Calculated properties

[GGA-PBEsol] GeSi3C3Sn in #156, neutral antisite Si on the Sn sublattice, 32-atom cell: density of states N(E) averaged over approximately EF ± 0.4 eV = 0.206 states/eV per atom
[GGA-PBEsol] ordered Sn0.25Ge0.125Si0.625 in #160, Si-site Bi (next to 4 Si), 1 in 20: density of states N(E) averaged over approximately EF ± 0.4 eV = 0.144 states/eV per atom
[GGA-PBEsol] MoReS2Te2 in #44, S-site N (next to 2 Mo and 1 Re), 1 in 8: density of states N(E) averaged over approximately EF ± 0.4 eV = 0.426 states/eV per atom
[DFT-LDA] HfZrMoN3 in P3m1, neutral N vacancy (site 1 of 6), 48-atom cell: density of states N(E) averaged over approximately EF ± 0.4 eV = 0.426 states/eV per atom
[AM05] RuPdSi4 in #166, Si-site As (10-fold site), 25% As: density of states N(E) averaged over approximately EF ± 0.4 eV = 0.353 states/eV per atom
[GGA-PBEsol] Ti2Pt6Si7Ge in P1, far pair: density of states N(E) averaged over approximately EF ± 0.4 eV = 0.495 states/eV per atom
[PBE+rVV10L] Heusler LiAg2Sn: density of states N(E) averaged over approximately EF ± 0.4 eV = 0.246 states/eV per atom
[GGA-PBEsol] W3SiC4 in P-43m: density of states N(E) averaged over approximately EF ± 0.4 eV = 0.495 states/eV per atom, modulus of rigidity (Hill average) = 71.00 GPa, Hill Young's modulus EH = 195.1 GPa, maximum zone-centre vibrational frequency of the computational cell = 747.3 1/cm, SiC–WC mixing energy (F-43m endmembers as reference) = 153.3 meV/atom, νH = 0.374